DFT results

Crystal; Case; Theory; Remark; Gibbs energy barrier at 80 °C (largest rise from the reactants or any minimum reached first) [kJ/mol]; Log10 of the Eyring rate per bond in s⁻¹ (80 °C, 1 mol/L of etchant); Gibbs energy barrier at 160 °C (largest rise from the reactants or any minimum reached first) [kJ/mol]; Log10 of the Eyring rate per bond in s⁻¹ (160 °C, 1 mol/L of etchant)
aqueous-phase H2PO4⁻ attack cleaving the B–O linkage of a BF2-OSi(OH)3 cluster representing borosilicate glass; 3 additional explicit H₂O, etchant at 1 mol L⁻¹, associative reaction path; ωB97M-V/SMD//B3LYP-D4; "this method missed its lab check; the change with temperature is unreliable; rough, as its top isn't a saddle"; 71.7; 2.3; 71.0; 4.4